Fe1 Mn1 Ni2 (Pmmm) was studied in DFT (PBEsol) (remark: not the ground state), where its total magnetic moment per atom equals 1.21 Bohr magnetons per atom.
Co (Fm-3m) (-1% uniaxial strain along [110]) was studied in PW91, where its total magnetic moment per atom equals 1.61 Bohr magnetons per atom. In the lab, unstrained Co (fcc, Fm-3m) shows a saturation moment per atom of 1.7 μB (approximate value).
Within MS2, B27 iron monoboride is found to have a total magnetic moment per atom of 0.58 Bohr magnetons per atom. As measured, it has a saturation moment per atom of 0.56 μB (FeB type, bulk magnetic measurements).
O8 Ta3 V1 (P2/m) (ε_biax = +2% in the (001) plane) was studied in HSEsol, where its total magnetic moment per atom equals 0.33 Bohr magnetons per atom.
Co1 Fe1 Pt1 (C2/m) was studied in DFT-LDA, where its total magnetic moment per atom equals 1.54 Bohr magnetons per atom.
EuBi3 (P4/mmm) (+0.75% biaxial strain in the (001) plane) was studied in DFT (PBEsol), where its total magnetic moment per atom equals 0.00 Bohr magnetons per atom.
Ta3Mn3Al2 (R3m) was studied in DFT (PBE) (remark: doubtful), where its total magnetic moment per atom equals 0.07 Bohr magnetons per atom.
Co3 Fe2 Pt3 (P4̄m2) (ε_biax = +1.6% in the (001) plane) was studied in AM05, where its total magnetic moment per atom equals 1.49 Bohr magnetons per atom.
Within r2SCAN meta-GGA, NiAs-type manganese selenide ((0001) plane strained biaxially by +3%, remaining dimensions unchanged) is found to have a total magnetic moment per atom of 0.00 Bohr magnetons per atom.
Co1 Cu3 (Fm3̄m) was studied in WC (remark: not the ground state), where its total magnetic moment per atom equals 0.36 Bohr magnetons per atom.
Within r2SCAN meta-GGA, Fe1 Na1 O4 Rb4 (Pmmn) is found to have a total magnetic moment per atom of 0.50 Bohr magnetons per atom.
Within DFT (PBEsol), a sheet of TiCrCl6 is found to have a total magnetic moment per atom of 0.50 Bohr magnetons per atom.
Within DFT (PBEsol), Fe2 Mn1 Ni9 (P4/mmm) (ε_biax = +0.75% in the (001) plane) is found to have a total magnetic moment per atom of 1.21 Bohr magnetons per atom.
Within DFT (PBE), Fe1 Mn1 Te2 (P3̄m1) (under uniaxial strain of +1% in the [0001] direction, other dimensions fixed) is found to have a total magnetic moment per atom of 1.25 Bohr magnetons per atom.
Within DFT (PBEsol), Fe2CoPd (R-3m) is found to have a total magnetic moment per atom of 1.82 Bohr magnetons per atom.
Within PBE+U, CsRb2NiF6 (R-3) is found to have a total magnetic moment per atom of 0.30 Bohr magnetons per atom.